Calculated properties

When an O atom (bonded to 2 Ga and 1 Zn; 2.72 Å from the defect) at an O vacancy (charge 0; the missing O was bonded to 1 In, 2 Ga and 1 Zn; nearest metals Ga at 1.5 Å, Ga at 1.7 Å, Zn at 2.2 Å, In at 2.4 Å and Ga at 3.5 Å) in am-InGaZnO4 is calculated with DFT (r2SCAN) (remark: not checked against measurements; a learned potential made the glass; with the core hole its sign may differ), the initial-state O 1s binding-energy shift (relative to its element's mean in the defect-free film) is -0.11 eV and the initial-state O 1s binding-energy shift (relative to the same atom without the defect) is 0.31 eV.

When an O atom (bonded to 2 In and 2 Zn; 2.69 Å from the defect) at an O vacancy holding one H (charge -1; as H on metal; the missing O was bonded to 4 In; nearest metals In at 1.9 Å, In at 2.1 Å, In at 2.3 Å, In at 2.6 Å and Zn at 3.1 Å) in amorphous In-Zn-O with In:Zn = 1:1 is calculated with DFT (r2SCAN) (remark: not checked against measurements; a learned potential made the glass; it may ionize in a larger cell; metals trap two of the electrons, and in HSE06 such forms are almost never as stable as charge +1; without the cell's charged background, about 0.2 eV higher per unit of positive charge; with the core hole its sign may differ), the initial-state O 1s binding-energy shift (relative to its element's mean in the defect-free film) is 0.21 eV and the initial-state O 1s binding-energy shift (relative to the same atom without the defect) is -0.21 eV.

We ran DFT (r2SCAN) on an O atom (bonded to 2 In and 1 Ga; 3.57 Å from the defect) at an O vacancy (charge 0; the missing O was bonded to 3 In; nearest metals In at 1.8 Å, In at 2.0 Å, In at 2.6 Å, Ga at 3.4 Å and Ga at 4.0 Å) in a-In–Ga–Zn–O with cation ratio In:Ga:Zn = 1:2:1 (remark: not checked against measurements; a learned potential made the glass; includes a lasting rearrangement of the glass; with the core hole its sign may differ) and found that its initial-state O 1s binding-energy shift (relative to its element's mean in the defect-free film) is -0.09 eV and its initial-state O 1s binding-energy shift (relative to the same atom without the defect) is 0.04 eV.

We ran DFT (r2SCAN) on an O atom (bonded to 2 In and 1 Ga; to 2 In, 1 Ga and 1 Zn without the defect; 2.55 Å from the defect) at an O vacancy holding two H (charge 0; as two H on metals; the missing O was bonded to 2 In, 1 Ga and 1 Zn; nearest metals In at 2.1 Å, In at 2.1 Å, Ga at 2.3 Å, Zn at 2.8 Å and Ga at 3.3 Å) in a-In–Ga–Zn–O with cation ratio In:Ga:Zn = 3:1:2 (remark: not checked against measurements; a learned potential made the glass; includes a lasting rearrangement of the glass; with the core hole its sign may differ) and found that its initial-state O 1s binding-energy shift (relative to its element's mean in the defect-free film) is 0.23 eV and its initial-state O 1s binding-energy shift (relative to the same atom without the defect) is -0.11 eV.

When an O atom (bonded to 4 In; 2.84 Å from the defect) at interstitial H (charge -1; as H on metal; nearest metals In at 1.9 Å, In at 2.3 Å, In at 2.7 Å, In at 3.2 Å and Ga at 3.4 Å) in amorphous In-Ga-O with In:Ga = 1:1 is calculated with DFT (r2SCAN) (remark: not checked against measurements; a learned potential made the glass; usually not the lowest form at this charge; without the cell's charged background, about 0.2 eV higher per unit of positive charge; with the core hole its sign may differ), the initial-state O 1s binding-energy shift (relative to its element's mean in the defect-free film) is 0.07 eV and the initial-state O 1s binding-energy shift (relative to the same atom without the defect) is 0.01 eV.

We ran DFT (r2SCAN) on an O atom (bonded to 2 Ga and 1 Zn; 3.80 Å from the defect) at an O vacancy (charge +2; the missing O was bonded to 3 Ga; nearest metals Ga at 2.2 Å, Ga at 2.2 Å, Ga at 2.8 Å, Ga at 3.3 Å and Zn at 3.4 Å) in amorphous Ga-Zn oxide (Ga:Zn = 2:1) (remark: not checked against measurements; a learned potential made the glass; includes a lasting rearrangement of the glass; without the cell's charged background, about 0.2 eV higher per unit of positive charge; with the core hole its sign may differ) and found that its initial-state O 1s binding-energy shift (relative to its element's mean in the defect-free film) is -0.46 eV and its initial-state O 1s binding-energy shift (relative to the same atom without the defect) is -0.04 eV.

We ran DFT (r2SCAN) on an O atom (neighbours Zn at 1.93 Å (which has 4 O), Zn at 1.95 Å (4 O), In at 2.14 Å (6 O), Ga at 2.16 Å (5 O); 3.12 Å from the defect) at an O vacancy (charge 0; the missing O was bonded to 1 Ga and 2 Zn; nearest metals Ga at 1.6 Å, Zn at 1.6 Å, Zn at 2.8 Å, Zn at 3.0 Å and Zn at 3.3 Å) in a-In–Ga–Zn–O with cation ratio In:Ga:Zn = 2:1:1 (remark: not checked against measurements; a learned potential made the glass; with the core hole its sign may differ) and found that its initial-state O 1s binding-energy shift (relative to its element's mean in the defect-free film) is -0.21 eV and its initial-state O 1s binding-energy shift (relative to the same atom without the defect) is 0.58 eV.

When an O atom (bonded to 1 Ga and 3 Zn; 2.89 Å from the defect) at an O vacancy (charge +2; the missing O was bonded to 1 Ga and 2 Zn; nearest metals Zn at 2.0 Å, Ga at 2.0 Å, Zn at 2.5 Å, Zn at 3.2 Å and Ga at 3.2 Å) in amorphous Ga-Zn oxide (Ga:Zn = 1:5) is calculated with DFT (r2SCAN) (remark: not checked against measurements; a learned potential made the glass; without the cell's charged background, about 0.2 eV higher per unit of positive charge; with the core hole its sign may differ), the initial-state O 1s binding-energy shift (relative to its element's mean in the defect-free film) is 0.94 eV and the initial-state O 1s binding-energy shift (relative to the same atom without the defect) is 0.59 eV.